| formula | case | method | remark | E$_{ads}$ of the molecule (negative = bound) [eV] |
|---|---|---|---|---|
| Ru (0001), bare | tetrakis(dimethylamido)hafnium adsorbed on a full inhibitor layer of 1,2,4-triazole (bound by triazole → C2H3N3*; 3.8 per nm²), less one molecule per cell,, 1.57 nm² cell | r2SCAN+rVV10 | not checked against measurements; it binds more strongly between the inhibitors | -1.06 |
| β-Si3N4(0001) with 6.0 OH and 6.0 NH per nm², carrying the product of Ru(dmbd)(CO)3 → Ru(dmbd)(CO)2* + CO | H2 adsorbed, 1.50 nm² cell | ωB97M-V//r2SCAN+rVV10 | not checked against measurements; the slab has a lower form | -0.09 |
| clean TiN(100) surface | H2 adsorbed on a full inhibitor layer of pyridine (bound by pyridine → C5H4N* + ½ H2; 4.5 per nm²), 1.78 nm² cell | optB88-vdW//r2SCAN+rVV10 | r2SCAN+rVV10 missed its lab check on layers' densities and losses | -0.14 |
| methylated amorphous SiO2 (a model of SiOCH), with 2.8 Si-CH3 and 1.4 OH per nm² | tricarbonyl(trimethylenemethane)ruthenium adsorbed on a full inhibitor layer of pivalic acid (bound by tBuCOOH + OH* → C5H9O2* + H2O; 0.7 per nm²), 1.45 nm² cell | optB88-vdW//r2SCAN+rVV10 | not checked against measurements; one patch of a glass that a learned potential made; the slab may have a lower form | -0.76 |
| Cu (111), bare | HfCl4 adsorbed on a full inhibitor layer of pyridine (bound by pyridine → C5H4N* + ½ H2; 4.7 per nm²), less one molecule per cell,, 1.48 nm² cell | r2SCAN+rVV10 | not checked against measurements; it binds more strongly between the inhibitors | -0.73 |
| amorphous Ta$_2$O$_5$ with 4.7 OH per 100 Å² of surface | HfCl4 adsorbed on a full inhibitor layer of butylphosphonic acid (bound by BuPO3H2 + OH* → PC4H10O3* + H2O; 4.7 per nm²), less one molecule per cell,, 1.27 nm² cell | ωB97M-V//r2SCAN+rVV10 | not checked against measurements; includes a rearrangement of the surface; one patch of a glass that a learned potential made; the reference layer relaxed to a lower form; the slab has a lower form | -1.90 |
| amorphous HfO$_2$ with 6.7 OH per 100 Å² of surface | (cyclopentadienyl)tris(dimethylamido)hafnium adsorbed on a full inhibitor layer of iodoethane (bound by EtI → C2H5* + I*; 1.7 per nm²), 1.19 nm² cell | optB88-vdW//r2SCAN+rVV10 | not checked against measurements; one patch of a glass that a learned potential made | -1.28 |
| amorphous Al$_2$O$_3$ with 7.2 OH per 100 Å² of surface | bis(cyclopentadienyl)ruthenium adsorbed, 1.11 nm² cell | r2SCAN+rVV10 | not checked against measurements; one patch of a glass that a learned potential made; the slab has a lower form | -0.90 |
| clean NiAl(110) surface | HfCl4 adsorbed on a full inhibitor layer of aniline (bound by aniline → C6H6N* + ½ H2; 4.3 per nm²), 0.92 nm² cell | rev-vdW-DF2//r2SCAN+rVV10 | not checked against measurements | -0.31 |
| GaN(0001), with OH on three in four of the top Ga atoms and H2O on the rest | butanethiol adsorbed, 1.05 nm² cell | rev-vdW-DF2//r2SCAN+rVV10 | not checked against measurements; the polar slab has an unscreened field; the slab has a lower form | -0.58 |
| Mo (110), bare | tricarbonyl(cycloheptatriene)molybdenum adsorbed, 1.12 nm² cell | RPBE//r2SCAN+rVV10 | not checked against measurements; the adsorbed molecule has a nearly broken bond | -2.30 |
| W (110), bare | tetrakis(dimethylamido)hafnium adsorbed on a full inhibitor layer of butyl(dimethylamino)dimethylsilane (bound by SiMe2(nBu)(NMe2) → SiC8H20N* + ½ H2; 2.0 per nm²), less one molecule per cell,, 1.48 nm² cell | r2SCAN+rVV10 | not checked against measurements | -0.87 |
| amorphous TiO$_2$ with 4.1 OH per 100 Å² of surface | H2O adsorbed on a full inhibitor layer of butanethiol (bound by BuSH + OH* → C4H9S* + H2O; 2.7 per nm²), 1.46 nm² cell | optB88-vdW//r2SCAN+rVV10 | r2SCAN+rVV10 missed its lab check on layers' densities and losses; one patch of a glass that a learned potential made | -0.78 |
| amorphous WO3 with 4.1 OH per nm² (a model of tungsten's native oxide) | tetrakis(ethylmethylamido)hafnium adsorbed, 1.46 nm² cell | optB88-vdW//r2SCAN+rVV10 | not checked against measurements; one patch of a glass that a learned potential made | -2.05 |
| Cl-passivated Si(100)-2×1 with each dimer atom bonded to one Cl | methylsilane adsorbed, 1.18 nm² cell | HSE06-D3(BJ)//r2SCAN+rVV10 | not checked against measurements | -0.23 |